First-principles data

crystal & case & method & remark & result \\
\hline
reaction Ir(acac)3* → Ir(CH3C(O)CC(CH3)O)(acac)2* + H* on Ir(111) precovered with 1.2 acac per nm² & 1.61 nm² cell, acac: acetylacetonate & r²SCAN+rVV10//rev-vdW-DF2 & the same calculation in rev-vdW-DF2 missed its lab check on clean surfaces' barriers; any barrier to entering the layer is left out & transition-state level on the energy profile, with the gas-phase reactant as zero -2.24 eV \\
reaction TiCpCl3* → Ti(cyclo[CCHCHCHCH])Cl3* + H* on Si-terminated C54-TiSi2(111) precovered with 8.8 Cl per nm² & lateral cell area: 1.36 nm² & r²SCAN+rVV10//rev-vdW-DF2 & the same calculation in rev-vdW-DF2 missed its lab check on clean surfaces' barriers; the barrier may be too high, as the path starts above the reactants' lowest state; the surface itself rearranges; counts from the reactant's rearranged layer; the top may be too high, as its layer is in a higher form than the reactant's; the search may have missed a lower arrangement of the layer; may include a further rebuilding of the surface & transition-state level on the energy profile, with the gas-phase reactant as zero 2.12 eV; ΔEa,app (covered − clean), with gas-phase reference states 1.69 eV \\
NH3(ads) → NH2(ads) + H(ads) on Mo(110) at a Cl precoverage of 8.9 nm⁻² & lateral cell area: 1.12 nm² & r²SCAN+rVV10//rev-vdW-DF2 & the same calculation in rev-vdW-DF2 missed its lab check on clean surfaces' barriers; the barrier may be too high, as the path starts above the reactants' lowest state & transition-state level on the energy profile, with the gas-phase reactant as zero 0.78 eV; ΔEa,app (covered − clean), with gas-phase reference states 1.22 eV \\
decomposition of chemisorbed or physisorbed Ir(CH2CHCH2)3 to surface-bound Ir(CH2CHCH2)2(CH2CHCH) and H on Al/Ir-terminated IrAl(110) & - & RPBE//rev-vdW-DF2 & the barrier may be too low, as DFT didn't follow the whole path & transition-state level on the energy profile, with the gas-phase reactant as zero 0.79 eV \\
the reaction Ru(EtCp)(dmpd)* → Ru(cyclo[C(CHCH3)CHCHCHCH])(dmpd)* + H* on Ru(0001) precovered with 7.5 O per nm² & 1.59 nm² cell, dmpd: 2,4-dimethylpentadienyl & optB88-vdW//rev-vdW-DF2 & the same calculation in rev-vdW-DF2 missed its lab check on clean surfaces' barriers; the barrier may be too high, as the path starts above the reactants' lowest state; any barrier to entering the layer is left out & transition-state level on the energy profile, with the gas-phase reactant as zero -0.72 eV \\
reaction Al(C2H5)2(EtCp)* → Al(C2H5)(EtCp)* + C2H5* on Al/Ni-terminated NiAl(110) & - & RPBE//rev-vdW-DF2 & the path may not begin at the reactant's pose & transition-state level on the energy profile, with the gas-phase reactant as zero 0.74 eV \\
the reaction Hdmap* → dmap* + H* on Cu(111) & Hdmap: 1-dimethylamino-2-propanol, dmap: 1-dimethylamino-2-propoxide & RPBE//rev-vdW-DF2 & - & transition-state level on the energy profile, with the gas-phase reactant as zero 1.82 eV \\
CH3CHCH2(ads) → CH2CHCH2(ads) + H(ads) on Rh(111) at a CH3C precoverage of 4.0 nm⁻² & lateral cell area: 1.01 nm² & RPBE//rev-vdW-DF2 & any barrier to entering the layer is left out & transition-state level on the energy profile, with the gas-phase reactant as zero 0.70 eV \\
the reaction SiCl3CH3* → CH3* + SiCl3* on Si-terminated tetragonal MoSi2(112) & - & RPBE//rev-vdW-DF2 & a lower path, on which other bonds change too, may exist & transition-state level on the energy profile, with the gas-phase reactant as zero 2.17 eV \\
reaction Cu(hfac)(vtms)* → Cu(vtms)* + hfac* on Al-terminated θ-CuAl2(001) precovered with 21.9 Cu per nm² & 1.83 nm² cell, hfac: hexafluoroacetylacetonate, vtms: vinyltrimethylsilane, SiC5H12 & rev-vdW-DF2 & this method missed its lab check on clean surfaces' barriers; the saddle has no imaginary mode on a rigid slab; the surface itself rearranges; counts from the reactant's rearranged layer; the layer is metastable & transition-state level on the energy profile, with the gas-phase reactant as zero -2.02 eV \\
reaction CoCp2* → Co(cyclo[CCHCHCHCH])(Cp)* + H* on Co/Si-terminated CoSi(100) precovered with 20.5 Co per nm² & lateral cell area: 1.56 nm² & optB88-vdW//rev-vdW-DF2 & the same calculation in rev-vdW-DF2 missed its lab check on clean surfaces' barriers & transition-state level on the energy profile, with the gas-phase reactant as zero -1.12 eV; ΔEa,app (covered − clean), with gas-phase reference states 0.06 eV \\
SiH2Cl2(a) → SiHCl2(a) + H(a) on the Si-terminated (111) face of CoSi2 & - & RPBE//rev-vdW-DF2 & the saddle is mainly another motion than the bond's breaking & transition-state level on the energy profile, with the gas-phase reactant as zero 0.55 eV \\
the reaction AlH2F* → AlH2* + F* on Al-terminated γ-TiAl(110) & - & rev-vdW-DF2 & this method missed its lab check & transition-state level on the energy profile, with the gas-phase reactant as zero -1.38 eV \\
SiHI3* → SiHI2* + I* on the Ni/Si-terminated NiSi(010) surface (lattice parameters b < a < c) & - & rev-vdW-DF2 & this method missed its lab check; a reactant or product has no intact minimum & transition-state level on the energy profile, with the gas-phase reactant as zero -2.33 eV \\